DFT results

triclinic C10H2F4O2S [P-1] (under 2 GPa) was studied in DD-RSH-CAM, where its calculated VBM–CBM gap equals 5.88 eV.
orthorhombic V3Re4Si [Pmmm] was studied in SOGGA, where its calculated VBM–CBM gap equals 0.00 eV.
Within WC, Y6ScInN8 [P2/m] (-0.5% biaxial strain in the (100) plane) is found to have a calculated VBM–CBM gap of 0.43 eV.
Within r²SCAN+SOC, orthorhombic ZrCrSi4C6 [Pmm2] (-3% [001] uniaxial strain) is found to have a calculated VBM–CBM gap of 0.00 eV.
tetragonal Au9AgIn2 [P4/mmm] was studied in PBEsol, where its calculated VBM–CBM gap equals 0.00 eV.
tetragonal CoPtPdCu [P4mm] (120° spin spiral) was studied in AM05, where its calculated VBM–CBM gap equals 0.00 eV.
Within HSE06, tetragonal BaLaSe2F [P4/nmm] is found to have a calculated VBM–CBM gap of 1.00 eV.
RuB [P-6m2] (at 3 GPa) was studied in PBEsol, where its calculated VBM–CBM gap equals 0.00 eV.
rhombohedral GeSiC2 [R3m] was studied in HSE06, where its calculated VBM–CBM gap equals 1.12 eV.
Within HSE06, TiAg5 [P4/mmm] is found to have a calculated VBM–CBM gap of 0.00 eV.
tetragonal LiNbIrAl [P-42m] was studied in HSEsol, where its calculated VBM–CBM gap equals 0.00 eV.
Within HSE06, orthorhombic Sr9Cd4Bi9 [Pbam] (+1% biaxial strain parallel to (010)) is found to have a calculated VBM–CBM gap of 0.00 eV.
triclinic C8H28F6N2O4V2 [P-1] (under 1 GPa) was studied in DD-r²SCANH, where its calculated VBM–CBM gap equals 8.22 eV.
orthorhombic KTlAu2I4 [I222] was studied in LAK, where its calculated VBM–CBM gap equals 3.02 eV.
Within HISS, MnRu4Pb3 [I4/mmm] (-0.8% biaxial strain in the (001) plane) is found to have a calculated VBM–CBM gap of 0.00 eV.
rhombohedral CS14 [R-3m] (under 1.5 GPa) was studied in rVV10, where its calculated VBM–CBM gap equals 2.03 eV.
ilmenite-type CuVO3 [R-3] (+4.5% [0001] uniaxial strain) was studied in HSE06, where its calculated VBM–CBM gap equals 1.48 eV.
Within HISS, monoclinic C2As2F12N2Te4 [P21/c] (under 2 GPa) is found to have a calculated VBM–CBM gap of 2.08 eV.
tetragonal USbBi [P4/nmm] (+1.2% biaxial strain parallel to (001)) was studied in LDA+SOC, where its calculated VBM–CBM gap equals 0.00 eV.
PdPtNi4B2 [Amm2] (-0.8% biaxial strain in the (001) plane) was studied in OFR2, where its calculated VBM–CBM gap equals 0.00 eV.
tetragonal TaMoN [P4/nmm] was studied in HSE12, where its calculated VBM–CBM gap equals 0.00 eV.
Within HSE06, AgSnGaF6 [P3] is found to have a calculated VBM–CBM gap of 5.06 eV.
rhombohedral Ga2Al2B3As7 [R3m] (+3% biaxial strain parallel to (0001)) was studied in SCAN+rVV10, where its calculated VBM–CBM gap equals 0.17 eV.
rhombohedral In5PAs4 [R-3m] was studied in HSE06, where its calculated VBM–CBM gap equals 0.00 eV.
Within HSE06+D3, orthorhombic C2N2S3 [Pnma] (under 2 GPa) is found to have a calculated VBM–CBM gap of 3.61 eV.
Measurements on unstrained SiTe (amorphous) find an optical gap of 1.24 eV (mobility edge to mobility edge transition, pump-probe reflectivity). monoclinic SiTe [C2] (+1% [100] uniaxial strain) was studied in rVV10 (remark: doubtful: the gap is so narrow that the bands may be crossed or inverted), where its calculated VBM–CBM gap equals 0.10 eV.
Within SCAN0, orthorhombic Ba2MgP2 [Cmc21] is found to have a calculated VBM–CBM gap of 2.44 eV.
Ba2ScBiSn2O9 [Cmmm] was studied in HSE06, where its calculated VBM–CBM gap equals 3.43 eV.
Within HSE06, tetragonal Ca2FePbO6 [I4/m] (remark: not the ground state) is found to have a calculated VBM–CBM gap of 0.00 eV.
monoclinic ScGaN2 [Cm] was studied in B3LYP, where its calculated VBM–CBM gap equals 2.42 eV.
hexagonal Mg2NiAl [P63/mmc] (-1.5% [1-100] uniaxial strain) was studied in PBEsol+DMFT, where its calculated VBM–CBM gap equals 0.00 eV.
tetragonal Ta4Fe2NiPtSn4 [I-4] was studied in AM05, where its calculated VBM–CBM gap equals 0.57 eV.